DFT results

With r²SCAN, we obtain for the 119Sn Mössbauer spectrum of Ca$_8$In$_2$Sn (C2/m) a δ(Sn) relative to CaSnO$_3$ or SnO$_2$ of 1.89 mm/s.

Calculations on the 119Sn Mössbauer spectrum of YSnBi$_2$ (P4/mmm) with r²SCAN+rVV10 yield a δ(Sn) relative to CaSnO$_3$ or SnO$_2$ of 2.86 mm/s, a Mössbauer quadrupole splitting of tin of 3.04 mm/s, an electric field gradient (EFG) V$_{zz}$ at tin nuclei of -36.6 ×10²¹ V/m² and an EFG asymmetry (Sn) of 0.00.